First-principles data

With r²SCAN, we obtain for FeV2B2 [P4/mbm] a formation energy from the elements of -0.68 eV per atom.

As measured, LaAsO4 (P21/c) has a formation enthalpy of -1556.9 kJ/mol (298 K). Calculations on LaAsO4 [I41/a] with r²SCAN+rVV10 yield a formation energy from the elements of -2.66 eV per atom.

Calculations on CdLi2GeS4 [Pmn21] with r²SCAN yield a formation energy from the elements of -1.00 eV per atom.

With r²SCAN, we obtain for Zn2Nb3N [P4132] a formation energy from the elements of -0.67 eV per atom.